Calculated properties

We ran binary-encounter-Bethe (BEB) theory on Hartree-Fock orbitals with an ωB97M-V threshold on gaseous SbCl4 (name: antimony tetrachloride) (remark: this method missed its lab check) and found that its maximum total electron ionization cross section σ_max is 15.5 Å².

When gaseous Mo(NtBu)Me (name: (tert-butylimido)(methyl)molybdenum) is calculated with binary-encounter-Bethe (BEB) theory on G0W0 levels//ωB97X-D3(BJ) (remark: not checked against measurements), the maximum total electron ionization cross section σ_max is 24.0 Å² and the electron ionization (EI) cross-section peak energy is 70 eV.

We ran binary-encounter-Bethe (BEB) theory on G0W0 levels//ωB97X-D3(BJ) on gaseous MoCp2(OH) (name: bis(cyclopentadienyl)(hydroxo)molybdenum) (remark: not checked against measurements) and found that its maximum total electron ionization cross section σ_max is 34.0 Å² and its electron ionization (EI) cross-section peak energy is 70 eV.

We ran binary-encounter-Bethe (BEB) theory on G0W0 levels//ωB97X-D3(BJ) on gaseous RhH(CO)2 (name: dicarbonylhydridorhodium) (remark: not checked against measurements) and found that its maximum total electron ionization cross section σ_max is 13.4 Å² and its electron ionization (EI) cross-section peak energy is 82 eV.

We ran binary-encounter-Bethe (BEB) theory on Hartree-Fock orbitals with an ωB97M-V threshold on gaseous SiHMe(OEt) (name: ethoxohydrido(methyl)silicon) (remark: this method missed its lab check) and found that its maximum total electron ionization cross section σ_max is 13.2 Å².

We ran binary-encounter-Bethe (BEB) theory on G0W0 levels//ωB97X-D3(BJ) on gaseous Mn(MeCp)(CO)2 (name: dicarbonyl(methylcyclopentadienyl)manganese) (remark: not checked against measurements; a ground state's spin is unsure) and found that its maximum total electron ionization cross section σ_max is 25.1 Å² and its electron ionization (EI) cross-section peak energy is 82 eV.

We ran binary-encounter-Bethe (BEB) theory on Hartree-Fock orbitals with an ωB97M-V threshold on gaseous Nb(CF3)Cl4 (name: tetrachloro(trifluoromethyl)niobium) (remark: not checked against measurements) and found that its maximum total electron ionization cross section σ_max is 18.6 Å² and its electron ionization (EI) cross-section peak energy is 86 eV.

When gaseous HfF(OH)2 (name: fluorodihydroxohafnium) is calculated with binary-encounter-Bethe (BEB) theory on G0W0 levels//ωB97X-D3(BJ) (remark: not checked against measurements), the maximum total electron ionization cross section σ_max is 10.0 Å² and the electron ionization (EI) cross-section peak energy is 87 eV.

We ran binary-encounter-Bethe (BEB) theory on G0W0 levels//ωB97X-D3(BJ) on gaseous Si(OMe)3(OAc) (name: (acetato)trimethoxysilane) (remark: this method missed its lab check) and found that its maximum total electron ionization cross section σ_max is 24.4 Å².

We ran binary-encounter-Bethe (BEB) theory on Hartree-Fock orbitals with an ωB97M-V threshold on gaseous MgCp(OtBu) (name: (tert-butoxo)(cyclopentadienyl)magnesium) (remark: this method missed its lab check) and found that its maximum total electron ionization cross section σ_max is 25.9 Å².

We ran binary-encounter-Bethe (BEB) theory on G0W0 levels//ωB97X-D3(BJ) on gaseous Ni(CO)(CNMe) (name: carbonyl(methyl isocyanide)nickel) (remark: not checked against measurements) and found that its maximum total electron ionization cross section σ_max is 15.6 Å² and its electron ionization (EI) cross-section peak energy is 92 eV.

When gaseous MgHEt (name: ethylhydridomagnesium) is calculated with binary-encounter-Bethe (BEB) theory on G0W0 levels//ωB97X-D3(BJ) (remark: this method missed its lab check), the maximum total electron ionization cross section σ_max is 10.2 Å².